DFT results

Task: estimate the LDA result for B-substituted wurtzite AlN (16.7% of all cation sites) with substitution limited to every second c-plane cation layer (no applied stress or strain, Al40B8N48 cell, mono-domain) (remark: not checked against measurements).
Answer: piezoelectric constant e33 1.70 C/m², piezoelectric constant e31 -0.48 C/m², piezoelectric constant e15 -0.30 C/m² and piezoelectric constant e31,f of a clamped film -0.98 C/m²

Q: What does r2SCAN+rVV10 give for fluorinated wurtzite-type ZnO(10-10) (restructured, F-bearing) after a surface HF uptake of 1.5 molecules/nm² (1.34 nm² supercell) (remark: a rebuilt layer, which a real surface needn't reach)?
A: The shift of the vacuum level from the unmodified surface (against the potential deep in the slab) is -0.28 eV.

Q: What does PBEsol ΔSCF on r2SCAN geometries give for a Cu interstitial (Cu_i) in cubic GaAs (charge +1, atom: Cu with 4 As at 2.50 to 2.51 Å and 6 Ga at 2.87 to 2.89 Å, part of the defect) (remark: such values missed their lab check, which had only other elements; one k-point can split like atoms by about 0.3 eV)?
A: The core-level Cu 2p binding-energy shift (relative to Cu on Ga's site at charge -2) is 1.50 eV.

Task: estimate the PBEsol ΔSCF on r2SCAN+rVV10 geometries result for a surface O atom (bonded to Si, and to Hf of the adsorbate; 0.7 Å below the adsorbate-free surface's top heavy atom) beside reacted HfI4 (split into HfI3 (on O) and I (on Si)) on amorphous SiO2 with a surface Si-CH3 density of 4.1 nm⁻² (areal coverage of 0.69 per square nanometer) (remark: its lab check passed, but had no case like this; one small patch, and a learned potential made the glass; other products may be lower).
Answer: core-level O 1s binding energy (from the vacuum level of the adsorbate-free surface, calibrated to one measured line) 536.49 eV and core-level O 1s binding-energy shift (relative to the substrate's own line) -0.81 eV

Task: estimate the HSE06 result for a C atom (bonded to 3 C at 1.57 to 1.58 Å; 0.0 Å from the defect's centre; 1.1 Å into the 4H-SiC from the interface at the Si face (0001) of 4H-SiC) at a C dangling bond (backed by three C, a C on a Si site of the top layer) (charge 0; spin moment 1 μB; 1.1 Å into the 4H-SiC from the interface at the Si face (0001) of 4H-SiC) in a stack of SiO2 on the polar faces of 4H-SiC (model 4) (remark: one small model of the interface).
Answer: intrinsic-atomic-orbital (IAO) charge of C (ground state) 0.01 e

Q: What does G₀W₀@r2SCAN + r2SCAN relaxation energies give for N on O's site in HfO2 in P42/nmc (remark: the host's gap may be too narrow; not converged with the cell's size; not checked against measurements)?
A: The transition level above valence band (+1/-1) is 2.40 eV.

Q: What does harmonic transition-state theory on rev-vdW-DF2 give for the reaction CH2C(C)C(CH2)CH2* + O* → CH2C(C)C(CH)CH2* + OH* on the Ru(10-15) surface (remark: this method missed its lab check on barriers)?
A: The log10 of the forward rate constant in s⁻¹ (200 °C, per site at unit coverages) is -3.8, the log10 of the forward rate constant in s⁻¹ (300 °C, per site at unit coverages) is -0.9, the log10 of the forward rate constant in s⁻¹ (400 °C, per site at unit coverages) is 1.2 and the log10 of the backward rate constant in s⁻¹ (300 °C, per site at unit coverages) is 0.0.

Q: What does CCSD(T)//ωB97X-D3(BJ) give for gas-phase abstraction from SiH2Cl2 by SiCl3 to form SiH2Cl and SiCl4?
A: The reaction enthalpy at 298 K is 3.8 kJ/mol.

Q: What does r2SCAN+rVV10 give for the reaction [C2H5O]* + MoO2Cl2 → Cl* + [C2H5O]MoO2Cl at a full inhibitor layer of ethanol (bound by EtOH → C2H5O* + ½ H2; 5.4 per nm²) on bare cobalt(0001) (surface cell area 1.47 nm²) (remark: not checked against measurements; the top may be a constrained point on the way into the layer)?
A: The transition-state energy (relative to the separated reactants) is -0.42 eV.

Q: What does r2SCAN+rVV10 on r2SCAN geometries give for an excess Cu atom in non-crystalline Hf2Si2O5N2 (total charge +1, E_F halfway between the band edges, sample mean over cells with the metal at each cell's lowest-energy site) (remark: not checked against measurements; a learned potential made the glass)?
A: The solution energy (against bulk Cu) is 0.92 eV and the solution energy (against a free Cu atom) is -3.22 eV.

Task: estimate the transition-state theory on ωB97M-V//r2SCAN+rVV10 result for the reaction O-H* + Ru(tmm)(CO)3 → O-Ru(CO)3(tmm·H)* (Ru(tmm)(CO)3 = tricarbonyl(trimethylenemethane)ruthenium) on amorphous Si2N2O functionalized with NH2 at 1.7/nm², OH at 3.4/nm² and NH at 3.4/nm² (cell footprint 1.18 nm², gas pressure set to 10 Pa) (remark: r2SCAN+rVV10 missed its lab check on sticking probabilities; its edge-sharing tetrahedra may be unusually reactive; one patch of a glass that a learned potential made; the slab has a lower form).
Answer: Arrhenius activation energy of the reaction from the adsorbed state (250 °C) 1.21 eV, log10 of the rate constant of the reaction from the adsorbed state in s⁻¹ (250 °C) 0.9, log10 of the reverse rate constant in s⁻¹ (250 °C) 3.2 and log10 of the forward rate per site in s⁻¹, ignoring the reverse reaction (250 °C) -5.8

Task: estimate the RPBE//r2SCAN+rVV10 result for a neutral Mg atom on Ga's site in clean GaN(11-20) surface (1.14 nm² supercell) (remark: r2SCAN+rVV10 missed its lab check; may include the trapping of the dopant's carrier).
Answer: segregation energy from the fifth atomic layer to the top atomic layer (negative if favourable) -0.42 eV, segregation energy from the fifth atomic layer to the second atomic layer (negative if favourable) 0.11 eV, segregation energy from the fifth atomic layer to the third atomic layer (negative if favourable) -0.08 eV and segregation energy from the fifth atomic layer to the fourth atomic layer (negative if favourable) 0.06 eV

Task: estimate the HSE06 result for the H-Si pair (H_i–Si_Zr) in baddeleyite (ZrO2) (ground-state configuration in each charge state) (remark: not checked against measurements).
Answer: transition level above valence band (+1/-1) 3.54 eV, pressure coefficient of the transition level's height above the valence band (+1/-1) 10 meV/GPa and pressure coefficient of the transition level's depth below the conduction band (+1/-1) -13 meV/GPa

Q: What does PBEsol + Boltzmann transport with electron-phonon scattering give for CsCl-type RuSi in Pm-3m (remark: the same calculation in r2SCAN missed its lab check on Hall coefficients for a constant mean free path; may not be converged)?
A: The ordinary weak-field Hall coefficient at 295 K (negative if electron-like) is 3.46 ×10⁻¹⁰ m³/C and the phonon-limited Hall mobility at 295 K is 84 cm²/(V s).

Task: estimate the HSE06 result for Ga on Hf's site in HfZrO4 in Pc (polar orthorhombic phase, Hf and Zr in alternate (001) planes, charge -2, spin 1/2, about C1 symmetry, nucleus: O with 1 Hf at 2.01 Å, 1 Zr at 2.10 Å and 1 Ga at 2.12 Å, 2.12 Å from the atom with the most spin) (remark: this charge is never the stable one).
Answer: principal ¹⁷O hyperfine value (smallest in size) -51.7 MHz, principal ¹⁷O hyperfine value (middle in size) -52.0 MHz, principal ¹⁷O hyperfine value (largest in size) -69.8 MHz and core-polarization part of the isotropic ¹⁷O hyperfine coupling 3.86 MHz

Task: estimate the r2SCAN + a Boltzmann size-effect model result for Ni5Ga3 in Cmmm ((001) top surface, current along [110], single crystal with fully diffuse surfaces, with the a axis shorter than b) (remark: not checked against measurements; its bulk resistivity comes from a calculation that missed its lab check).
Answer: thin-film resistivity at 295 K (5 nm thick) 27.7 μΩ cm, thin-film resistivity at 295 K (10 nm thick) 21.0 μΩ cm and thin-film resistivity at 295 K (20 nm thick) 17.4 μΩ cm

Q: What does optB88-vdW//rev-vdW-DF2 give for Al/Sc-terminated Al3Sc(111) with adsorbed HCN (remark: the same calculation in rev-vdW-DF2 missed its lab check on binding energies)?
A: The harmonic free energy of adsorption at 10 Pa (200 °C) is -0.58 eV, the harmonic free energy of adsorption at 10 Pa (300 °C) is -0.32 eV and the harmonic free energy of adsorption at 10 Pa (400 °C) is -0.07 eV.

Q: What does TASK on r2SCAN geometries give for SiGe (space group F-43m) doped with 2.2×10²⁰ cm⁻³ N occupying 0.926% of the Si sublattice (ordered alloy, periodically repeated neutral dopants, lattice constants fixed at the undoped r2SCAN values, no SOC) (remark: not checked against measurements)?
A: The magnetic moment per dopant is 0.92 μB, the magnetic moment on N is 0.05 μB and the magnetic moment on N's neighbors is 0.23 μB.

Q: What does r2SCAN on HSE06 geometries give for a Zn substitutional on Al (ZnAl) in sapphire (Al2O3) (charge +1, spin 1, about C3 symmetry, nucleus: Al with 6 O at 1.84 to 1.98 Å, 1.9 Å from the atom with the most spin, mean of 3 alike) (remark: the isotropic part lacks core polarization)?
A: The isotropic ²⁷Al hyperfine coupling a is -5.62 MHz and the axial ²⁷Al hyperfine coupling b (A∥ = a + 2b) is 0.51 MHz.

Q: What does transition-state theory on rev-vdW-DF2//r2SCAN+rVV10 give for tricarbonyl(trimethylenemethane)ruthenium adsorbed on a full inhibitor layer of hexafluoroacetylacetone (enol) (bound by Hhfac → C5HO2F6* + ½ H2; 2.8 per nm²) on bare TiN(100) surface (cell footprint 1.78 nm², gas pressure set to 10 Pa) (remark: not checked against measurements; its electronic state is in doubt; with estimated vibrations)?
A: The log10 of the equilibrium fractional coverage by the intact molecule, ignoring reactions (250 °C) is -11.1.

Q: What does RPBE//rev-vdW-DF2 give for beta-SiC (remark: not checked against measurements)?
A: The energy of formation is -0.18 eV/atom.
As measured, it has a formation enthalpy of -65.3 kJ/mol (cubic, beta, 298.15 K).

Task: estimate the LAK result for Ba3Pb5 in Cmcm (r2SCAN structure, axes b < a < c).
Answer: ballistic conductance per area (across the (001) plane) 0.205 ×10¹⁵ S/m², ballistic conductance per area (across the (100) plane) 0.171 ×10¹⁵ S/m², ballistic conductance per area (across the (010) plane) 0.202 ×10¹⁵ S/m², ballistic conductance per area (across the (110) plane) 0.197 ×10¹⁵ S/m², ballistic conductance per area (across the (101) plane) 0.184 ×10¹⁵ S/m² and ballistic conductance per area (across the (011) plane) 0.206 ×10¹⁵ S/m²

Task: estimate the r2SCAN+rVV10 result for a surface Ir atom (bonded to O and 9 Ir, and to C of the adsorbate; 1.1 Å below the adsorbate-free surface's top heavy atom; one of 2 alike) beside intact adsorbed CH2 on p(2×2)-O/Ir(111) (0.25 ML, fcc hollow) (areal coverage of 0.98 per square nanometer) (remark: partly dissociated, with a bond stretched by over 18%; at best metastable, as a reacted form is lower).
Answer: bond length Ir-O 2.06 Å, shortest bond length Ir-Ir 2.64 Å, longest bond length Ir-Ir 2.87 Å and bond length Ir-C (to the adsorbate) 2.01 Å

Q: What does DD-PBE0 on HSE06 geometries give for the vacancy-W pair (VGa–WIn) in Ga1 In1 O4 Zn1 in P2/m (ordered rows of Ga and Zn, +1 charge state, total spin 1/2, at the In site 6-fold coordinated by O (average 2.19 Å), near-C1 symmetry) (remark: not fully relaxed)?
A: The net spin on all the Ga atoms is -0.01 electrons, the net spin on all the In atoms is 0.00 electrons, the net spin on all the O atoms is 0.99 electrons, the net spin on all the W atoms is 0.00 electrons and the net spin on all the Zn atoms is 0.02 electrons.